Computed values

transition state in the aqueous cleavage of the Hf-N bond of Hf(OH)3-NH2 (a cluster model of the oxidised surface of a nitride of Hf) by OH⁻, 3 further explicit waters, etchant at 1 mol/L, hydrolysis; at this point: Hf-N breaks by ωB97M-V/SMD//B3LYP-D4 => Hf-N Wiberg bond order (bond to the leaving group) 0.09, intrinsic atomic orbital charge on the central Hf 1.71 e, intrinsic atomic orbital charge on the leaving N -0.84 e
first transition state in the aqueous cleavage of the Hf-N bond of Hf(OH)3-NH2 (a cluster model of the oxidised surface of a nitride of Hf) by F⁻, 3 further explicit waters, etchant at 1 mol/L, a path on which the metal first binds the new group; at this point: Hf-F forms by ωB97M-V/SMD//B3LYP-D4 => Hf-N Wiberg bond order (bond to the leaving group) 0.33, intrinsic atomic orbital charge on the central Hf 1.67 e, intrinsic atomic orbital charge on the leaving N -0.80 e, Hf-F Wiberg bond order (forming bond) 0.11
transition state in the aqueous cleavage of the Hf-N bond of Hf(NH2)3-NHHf(NH2)3 (a cluster model of a nitrogen-rich nitride of Hf) by OH⁻, 3 further explicit waters, etchant at 1 mol/L, hydrolysis; at this point: Hf-N breaks by ωB97M-V/SMD//B3LYP-D4 => Hf-N Wiberg bond order (bond to the leaving group) 0.04, intrinsic atomic orbital charge on the central Hf 1.56 e, intrinsic atomic orbital charge on the leaving N -1.02 e